Simulation summary

* VAu<sub>2</sub>/GaP(100): r²SCAN energy per unit interface area 0.80 J/m2